Calculated properties

SnZrSiGeO8 in I-4m2
functional: HSE06
calculated VBM–CBM gap: 4.84 eV

Hg2SnSiP4 in Ama2
functional: optB88-vdW
calculated VBM–CBM gap: 0.00 eV

PbO in P212121, (001) surface, 13.0 Å film
functional: HSE06
calculated VBM–CBM gap: 2.72 eV
experiment: bulk PbO (phase not stated): band gap = 1.9 eV (298 K)

W3Mo3SrS8 in P1
functional: PBEsol
calculated VBM–CBM gap: 0.00 eV

CuRhCa3 in Pmmn
functional: HISS
calculated VBM–CBM gap: 0.00 eV

AlPt2MgCa, slab cut parallel to the (100) plane, t ≈ 10 Å, outermost Al atoms replaced with In
functional: HSE06
calculated VBM–CBM gap: 0.00 eV

BiNiO4 in I41md
functional: HSE06
remark: doubtful
calculated VBM–CBM gap: 0.96 eV

Zn2Ag8Sc in C2/m, (110)-oriented surface, 4.0 Å thick layer
functional: LDA
calculated VBM–CBM gap: 0.00 eV

GaAgOS in P21/c
functional: HLE17
calculated VBM–CBM gap: 1.49 eV

La2CoRh3Pt6 in C2/m
functional: PBEsol
remark: not the ground state
calculated VBM–CBM gap: 0.00 eV

Cd3MgTe3Se in R3m
functional: DSH
calculated VBM–CBM gap: 2.03 eV

TiSn4S5Se5 in Cm, sheet, 1 layer
functional: HSE06+D3(BJ)
calculated VBM–CBM gap: 0.99 eV

GaInZn2Sr in I4mm
functional: HSE06
calculated VBM–CBM gap: 0.00 eV

AlInS2 in Pmn21
functional: r2SCAN50
calculated VBM–CBM gap: 4.62 eV

Y2LaMg5 in I4/mmm, (100)-oriented surface, 5.3 Å thick layer
functional: HSE06
calculated VBM–CBM gap: 0.00 eV

GaAl2Co3Mn3Ta3 in Imm2
functional: PBEsol
remark: doubtful: the gap is so narrow that the bands may be crossed or inverted
calculated VBM–CBM gap: 0.06 eV

NaO2Cl in C2/c, (110)-oriented surface, 12.9 Å thick layer
functional: HISS
calculated VBM–CBM gap: 5.32 eV

AlV3N in Cmcm
functional: HISS
calculated VBM–CBM gap: 0.00 eV

MoZnO4 in P21/c
functional: HSE12
calculated VBM–CBM gap: 6.46 eV
experiment: MoZnO4 (wolframite, P2/c): band gap = 3.22 eV

InZnCsCl6 in P312, (11-20)-oriented surface, 6.5 Å thick layer
functional: HSEsol
calculated VBM–CBM gap: 4.97 eV

Cu2LuSi2 in I4/mmm, (100)-oriented surface, 7.7 Å thick layer
functional: rev-vdW-DF2
calculated VBM–CBM gap: 0.00 eV
experiment: bulk Cu2LuSi2 (I4/mmm): band gap = 0 eV (a metal, no gap)

AlAgMg2S4 in I-42m, (100)-oriented surface, 5.7 Å thick layer
functional: HSE12s
calculated VBM–CBM gap: 2.56 eV

Ga2Pd7Sc in I4/mmm, (100)-oriented surface, 8.0 Å thick layer
functional: HSE06
calculated VBM–CBM gap: 0.00 eV

Mg5Ag4Zn in P4/mmm
functional: HSE06
calculated VBM–CBM gap: 0.00 eV

MgZrN2 in I41/amd, (101) surface, 12.0 Å film
functional: HISS
calculated VBM–CBM gap: 2.82 eV

BaNa2SiSe4 in I-42m, (100)-oriented surface, 7.4 Å thick layer
functional: PBEsol
calculated VBM–CBM gap: 2.35 eV

CuAlTeS in P-4
functional: r2SCAN
calculated VBM–CBM gap: 1.63 eV

Ag2Sr2Ge in C2/c
functional: HSE06
calculated VBM–CBM gap: 0.00 eV

ZrSc2YSb2 in I4mm
functional: HSE12s
calculated VBM–CBM gap: 0.00 eV

Bi2ZnCaBa in Cmc21, (100)-oriented surface, 4.8 Å thick layer
functional: LDA
calculated VBM–CBM gap: 1.20 eV

AlAgZr in Cmcm, (100)-oriented surface, 9.3 Å thick layer
functional: r2SCAN+SOC
calculated VBM–CBM gap: 0.00 eV

CdHg4STe4 in Imm2, (100) surface, 9.0 Å film
functional: HSE06
calculated VBM–CBM gap: 1.46 eV